DFT results

[optB88-vdW//rev-vdW-DF2] reaction Al(CH3)2Cl* → Al(CH3)Cl* + CH3* on Al-terminated RuAl(100) precovered with 1.9 chd per nm², 1.61 nm² cell, chd: 1,3-cyclohexadiene (remark: the same calculation in rev-vdW-DF2 missed its lab check on clean surfaces' barriers): activation barrier from the adsorbed reactant = 0.92 eV, energy of the transition state relative to the gas-phase reactant = -0.95 eV
[rev-vdW-DF2] splitting of chemisorbed CH2CH into adsorbed CH2C and a hydrogen adatom on Al-terminated Ni2Al3(10-11) (remark: this method missed its lab check): activation barrier from the adsorbed reactant = 0.75 eV
[RPBE//rev-vdW-DF2] SiHCl3(ads) → SiCl3(ads) + H(ads) on Mo3Si(110) (Si termination, C precoverage 8.9 nm⁻²), supercell area of 1.35 nm² (remark: the surface itself rearranges; may include a further rebuilding of the surface; the reactant is unbound in this method, so this means little): activation barrier from the adsorbed reactant = 0.67 eV
[optB88-vdW//rev-vdW-DF2] CH3N(CH3)CHC(CH2)O* → CH3N(CH2)CHC(CH2)O* + H* on the Ni/Si-terminated NiSi(010) surface (lattice parameters b < a < c) (remark: the same calculation in rev-vdW-DF2 missed its lab check): activation barrier from the adsorbed reactant = 1.23 eV
[r2SCAN+rVV10//rev-vdW-DF2] elementary step N2H4* → NH2NH* + H* on the Ru(0001) surface precovered by 1.3 chd nm⁻², 1.59 nm² cell, chd: 1,3-cyclohexadiene (remark: the same calculation in rev-vdW-DF2 missed its lab check on clean surfaces' barriers; the search may have missed a lower arrangement of the layer): activation barrier from the adsorbed reactant = 0.83 eV, reverse activation barrier from the separately adsorbed products = 1.74 eV
[optB88-vdW//rev-vdW-DF2] the reaction CHCCHCC* → CHCC* + CHC* on Al-terminated NiAl(100) (remark: the same calculation in rev-vdW-DF2 missed its lab check; the barrier may be too low, as DFT didn't follow the whole path): activation barrier from the adsorbed reactant = 1.41 eV
[rev-vdW-DF2] Ir(C2H4)* dissociation into Ir* and C2H4* on N-precovered Ir(111) (5.8 N/nm²), supercell area of 1.03 nm² (remark: this method missed its lab check on clean surfaces' barriers; the surface itself rearranges; only an estimate, as no saddle converged): activation barrier from the adsorbed reactant = 2.08 eV, reverse activation barrier from the separately adsorbed products = 1.54 eV
[r2SCAN+rVV10//rev-vdW-DF2] MoO2Br2(a) → MoO2Br(a) + Br(a) on the Mo(321) surface with a preadsorbed bromine density of 6.3 atoms/nm², supercell area of 1.11 nm² (remark: the same calculation in rev-vdW-DF2 missed its lab check on clean surfaces' barriers; the layer rearranges into a higher form than its reference, and a lower one may exist; the saddle has no imaginary mode on a rigid slab): activation barrier from the adsorbed reactant = 0.44 eV
[r2SCAN+rVV10//rev-vdW-DF2] bond scission in SiH3F* yielding SiH2F* + H* on Si-terminated HfSi(210) (axes chosen so that b < c < a) (remark: the same calculation in rev-vdW-DF2 missed its lab check): activation barrier from the adsorbed reactant = 0.32 eV, energy of the transition state relative to the gas-phase reactant = -1.22 eV
[optB88-vdW//rev-vdW-DF2] elementary step *TiF4 → *TiF3 + *F on Si-terminated C54-TiSi2(111) in the presence of 3.7 preadsorbed N(CH3)2 per nm², supercell area of 1.36 nm² (remark: the same calculation in rev-vdW-DF2 missed its lab check on clean surfaces' barriers; the saddle has no imaginary mode on a rigid slab; the surface itself rearranges; the layer rearranges into a higher form than its reference, and a lower one may exist): activation barrier from the adsorbed reactant = 0.32 eV, energy of the transition state relative to the gas-phase reactant = -0.19 eV, energy of the transition state less that on the clean surface, both relative to the gas = 0.00 eV
[r2SCAN+rVV10//rev-vdW-DF2] the reaction SiH2Cl2* → SiH2Cl* + Cl* on Si-terminated CoSi2(111) precovered with 3.4 (EtCp) per nm², 1.49 nm² cell (remark: the same calculation in rev-vdW-DF2 missed its lab check on clean surfaces' barriers; the layer has a lower arrangement that the search missed; only an estimate, as no saddle converged): activation barrier from the adsorbed reactant = 2.00 eV, energy of the transition state relative to the gas-phase reactant = 1.59 eV
[rev-vdW-DF2] SiFI2* ⟶ SiFI* + I* on the Si-terminated ZrSi2(021) surface (c < a < b) (remark: this method missed its lab check): activation barrier from the adsorbed reactant = 0.19 eV
[RPBE//rev-vdW-DF2] reaction Al(C2H5)2(Cp)* → Al(C2H5)2* + (Cp)* on Al/Cu-terminated η2-CuAl(001) (axes b < c < a) (remark: an adsorbate's ring lies on the surface, and has nearly left its metal; the reactant is unbound in this method, so this means little): activation barrier from the adsorbed reactant = 0.24 eV
[rev-vdW-DF2] dissociation of adsorbed Al(CH3)3 into adsorbed Al(CH3)2 and CH3 on the Al/Co-terminated CoAl(110) surface already bearing 6.6 CH3 per nm², supercell area of 0.91 nm² (remark: this method missed its lab check on clean surfaces' barriers; the layer rearranges into a higher form than its reference, and a lower one may exist; only an estimate, as no saddle converged; DFT didn't follow the whole path): activation barrier from the adsorbed reactant = 1.70 eV, energy of the transition state relative to the gas-phase reactant = 1.16 eV
[optB88-vdW//rev-vdW-DF2] loss of one H atom from adsorbed NH3 to the Rh(211) surface, leaving NH2* and H*, at a NH precoverage of 9.4 per nm², supercell area of 1.07 nm² (remark: the same calculation in rev-vdW-DF2 missed its lab check on clean surfaces' barriers): activation barrier from the adsorbed reactant = 1.15 eV, reverse activation barrier from the separately adsorbed products = 1.02 eV, energy of the transition state relative to the gas-phase reactant = 0.59 eV
[rev-vdW-DF2] reaction CH3CH* → CH3* + CH* on Mo/Si-terminated tetragonal MoSi2(110) (remark: this method missed its lab check): activation barrier from the adsorbed reactant = 0.89 eV
[r2SCAN+rVV10//rev-vdW-DF2] elementary step CH3CH2CH2CH2* → CH3CH2CH2CH* + H* on the Al/Cu-terminated θ-CuAl2(101) surface (remark: the same calculation in rev-vdW-DF2 missed its lab check): activation barrier from the adsorbed reactant = 1.26 eV
[RPBE//rev-vdW-DF2] reaction HfHCp(NH)Cl* → HfH(NH)Cl* + (Cp)* on Hf/N-terminated HfN(100) (remark: a much lower path may exist): activation barrier from the adsorbed reactant = 1.69 eV
[RPBE//rev-vdW-DF2] reaction Rh(CH2CHCH2)(CO)2* → Rh(CH2CHCH)(CO)2* + H* on Si-terminated MnP-type RhSi(011) (axes b < a < c) precovered with 3.8 CH2CHCH2 per nm², supercell area of 1.58 nm² (remark: the layer has a lower arrangement that the search missed; the barrier may be far too high, as the path may not begin at the reactant's lowest pose; the barrier may be too low, as DFT didn't follow the whole path; the reactant is unbound in this method, so this means little): activation barrier from the adsorbed reactant = 0.97 eV
[rev-vdW-DF2] elementary step TaNI3* → TaNI2* + I* on the N-terminated (10-11) surface of ε-phase TaN (remark: this method missed its lab check; the saddle has no imaginary mode on a rigid slab): activation barrier from the adsorbed reactant = 0.00 eV
[rev-vdW-DF2] reaction Ti(N(CH3)2)2Cl2* → Ti(N(CH3)2)2Cl* + Cl* on Al-terminated Al3Ti(110) precovered with 8.6 C per nm², supercell area of 1.4 nm² (remark: this method missed its lab check on clean surfaces' barriers; the surface itself rearranges; the layer rearranges into a lower form than its reference; it may split as it lands; the layer has a lower arrangement that the search missed; the barrier may be too high, as the path starts above the reactants' lowest state; counts from the reactant's rearranged layer; may include a further rebuilding of the surface; the barrier may be too low, as DFT didn't follow the whole path): activation barrier from the adsorbed reactant = 0.54 eV
[rev-vdW-DF2] adsorbed Si2H6 → adsorbed SiH3SiH2 + adsorbed H on Co/Si-terminated CoSi(100) bearing 0.6 iPr-dad ligands per nm², 1.56 nm² cell, iPr-dad: 1,4-diisopropyl-1,4-diazabutadiene (remark: this method missed its lab check on clean surfaces' barriers; it may split as it lands): activation barrier from the adsorbed reactant = 0.29 eV
[optB88-vdW//rev-vdW-DF2] reaction AlH3(N(CH3)3)* → AlH2(N(CH3)3)* + H* on Al-terminated γ-TiAl(110) precovered with 7.3 Br per nm², supercell area of 1.37 nm² (remark: the same calculation in rev-vdW-DF2 missed its lab check on clean surfaces' barriers; the surface itself rearranges; the layer rearranges into a lower form than its reference; an adsorbed state may be short-lived; it may split as it lands; the layer has a lower arrangement that the search missed; counts from the reactant's rearranged layer; the top may be too high, as its layer is in a higher form than the reactant's; may include a further rebuilding of the surface): activation barrier from the adsorbed reactant = 0.35 eV
[RPBE//rev-vdW-DF2] reaction Sc(Me-amd)Cp2* → Sc(Me-amd)(Cp)* + (Cp)* on Al/Sc-terminated Al3Sc(111) precovered with 3.4 C2H5 per nm², 2.03 nm² cell, Me-amd: N,N'-dimethylacetamidinate (remark: the reactant is unbound in this method, so this means little): activation barrier from the adsorbed reactant = 2.42 eV